Simulation summary

We ran PW91 on α-quartz silica (#152) (+2.4% biaxial strain parallel to (0001), zero out-of-plane strain) and found that its strain energy per atom is 3.553 meV/atom and its average in-plane normal stress (+ tensile, − compressive) is 1.703 GPa.
When InCu₂ScO₄ (#12) ((001) in-plane biaxial strain of -0.75%) is calculated with MACE-MPA-0 (machine-learned potential), the strain energy per atom is 1.006 meV/atom and the average in-plane normal stress (+ tensile, − compressive) is -1.561 GPa.
We ran PBEsol+D3(BJ) on Se (P3121) (+3% biaxial strain in the (0001) plane, other dimensions held) and found that its strain energy per atom is 6.919 meV/atom and its average in-plane normal stress (+ tensile, − compressive) is 1.859 GPa.
We ran rigid-ion Morse (force field) on BST50 (#123) (uniaxial [100] strain of +2.4%, laterally clamped) and found that its strain energy per atom is 6.608 meV/atom and its uniaxial stress σ (positive in tension) is 6.899 GPa.